Relaxed structures from a DFT study of Ru substituting for Co at the Σ5 (310)[001] symmetric tilt grain boundary in fluorite CoSi2

They can include metastable forms and reference structures, such as a clean host or a free molecule. Learned potentials proposed many of the starting structures, and made any amorphous part.

A bicrystal and its third vector (Co57RuSi116), relaxed in r2SCAN:
174
Lattice="10.6311 0 -0.0051 0 8.4046 -0.0002 -0.0118 -0.0007 24.8608" pbc="T T T"
Co 2.726 0.779 0.031
Si 3.656 7.067 0.006
Co 8.015 0.842 0.066
Si 0.06 6.961 0.959
Si 1.295 2.664 1.148
Si 9.298 2.702 1.142
Si 6.72 2.499 1.174
Si 3.935 2.685 1.155
Co 5.468 6.5 1.217
Co 7.831 4.401 1.832
Si 4.039 0.042 1.97
Si 6.633 0.027 1.981
Si 9.232 0.23 1.966
Si 1.42 0.253 1.956
Co 2.625 4.321 1.967
Co 5.313 1.772 2.719
Co 10.604 1.847 2.805
Si 1.356 5.991 2.817
Si 9.256 5.998 2.777
Si 3.972 5.964 2.875
Si 6.677 6.003 3.006
Si 9.233 3.528 3.612
Co 2.655 7.714 3.634
Si 1.339 3.505 3.662
Si 3.98 3.468 3.667
Si 6.61 3.481 3.651
Co 8 7.722 3.673
Co 10.594 5.187 4.439
Si 1.313 0.983 4.492
Si 3.998 0.979 4.494
Si 6.617 0.971 4.503
Si 9.3 1.005 4.508
Co 5.302 5.145 4.559
Co 2.661 2.643 5.34
Co 7.939 2.666 5.314
Si 1.318 6.858 5.319
Si 3.979 6.858 5.338
Si 9.297 6.866 5.349
Si 6.635 6.87 5.376
Si 1.325 4.358 6.129
Co 5.299 0.143 6.203
Co 10.62 0.14 6.17
Si 3.973 4.314 6.211
Si 6.638 4.333 6.222
Si 9.282 4.353 6.151
Si 1.321 1.822 7.015
Si 9.28 1.83 7.004
Co 2.656 6.018 7.018
Co 7.968 6.035 7.036
Si 3.958 1.809 7.06
Si 6.626 1.832 7.051
Co 0.011 3.532 7.811
Si 1.334 7.699 7.799
Co 5.303 3.514 7.929
Si 3.982 7.692 7.884
Si 6.611 7.688 7.905
Si 9.265 7.744 7.854
Co 7.941 0.981 8.746
Si 1.305 5.226 8.685
Si 3.928 5.167 8.719
Si 6.703 5.161 8.716
Si 9.35 5.242 8.664
Co 2.585 0.935 8.766
Si 9.311 2.645 9.425
Si 1.287 2.683 9.516
Si 3.874 2.702 9.482
Co 0.023 7.044 9.537
Co 5.306 6.786 9.647
Si 6.649 2.733 9.65
Si 3.966 0.099 10.361
Si 6.581 0.141 10.378
Co 8.183 4.324 10.381
Si 9.289 0.271 10.514
Co 2.549 4.343 10.467
Si 1.265 0.303 10.602
Co 5.136 1.882 11.148
Si 1.359 6.208 11.117
Si 9.278 6.175 11.085
Si 6.681 5.824 11.182
Si 3.881 6.067 11.193
Co 10.527 2.128 11.304
Co 0.037 4.644 12.01
Co 6.554 3.664 12.25
Si 4.232 3.807 12.254
Si 3.357 1.261 12.405
Si 1.753 3.082 12.359
Si 8.814 3.282 12.421
Ru 7.895 7.655 12.438
Si 6.909 1.425 12.458
Co 2.591 7.562 12.497
Si 10.541 1.443 13.386
Si 1.313 5.712 13.586
Si 6.664 5.686 13.6
Si 9.323 5.719 13.586
Si 3.883 5.92 13.612
Co 5.104 1.963 13.657
Co 2.783 4.01 14.268
Co 7.975 4.048 14.412
Si 1.361 8.173 14.399
Si 3.966 8.392 14.416
Si 6.543 8.397 14.435
Si 9.211 8.158 14.461
Si 1.346 2.415 15.212
Co 5.285 6.638 15.161
Si 6.62 2.434 15.34
Si 9.255 2.394 15.263
Co 0.003 6.549 15.258
Si 3.912 2.412 15.461
Co 2.595 0.684 16.108
Co 7.943 0.695 16.103
Si 1.379 4.874 16.058
Si 3.991 4.931 16.099
Si 6.62 4.935 16.107
Si 9.257 4.893 16.101
Co 0.01 3.215 16.879
Si 3.977 7.435 16.946
Si 6.603 7.423 16.939
Si 9.284 7.413 16.948
Co 5.293 3.264 17.011
Si 1.303 7.402 16.959
Si 1.304 1.534 17.793
Si 3.962 1.531 17.819
Si 9.288 1.548 17.777
Si 6.616 1.551 17.799
Co 2.662 5.742 17.769
Co 7.937 5.753 17.785
Si 1.32 4.049 18.595
Si 9.278 4.044 18.573
Co 5.297 8.259 18.645
Co 10.611 8.262 18.616
Si 3.961 4.074 18.675
Si 6.627 4.087 18.666
Co 2.632 2.366 19.476
Co 7.951 2.384 19.474
Si 1.321 6.574 19.463
Si 3.964 6.58 19.512
Si 6.635 6.591 19.506
Si 9.28 6.578 19.464
Si 1.331 0.665 20.295
Si 3.985 0.711 20.343
Si 6.616 0.712 20.327
Si 9.277 0.7 20.267
Co 10.593 4.868 20.256
Co 5.289 4.897 20.38
Si 1.253 3.156 21.11
Si 9.306 3.172 21.132
Si 3.901 3.24 21.157
Si 6.668 3.241 21.161
Co 2.645 7.434 21.218
Co 8.006 7.463 21.202
Si 1.293 5.738 21.891
Si 6.714 5.706 21.943
Co 10.604 1.36 22.006
Si 9.308 5.72 21.956
Co 5.291 1.62 22.081
Si 3.931 5.654 22.102
Co 2.428 4.036 22.824
Si 4.004 8.308 22.827
Si 6.632 8.311 22.797
Co 8.054 4.052 22.897
Si 1.329 8.116 23.02
Si 9.325 8.102 23.028
Si 1.379 2.167 23.563
Si 9.227 2.182 23.555
Si 6.707 2.346 23.628
Si 3.911 2.532 23.636
Co 5.425 6.557 23.585
Co 0.053 6.284 23.745
Co 10.583 3.73 24.414
Si 6.353 4.632 24.669
Co 4.016 4.786 24.687
Si 1.773 5.146 24.837
Si 8.846 5.3 24.79
Si 7.221 7.144 24.839
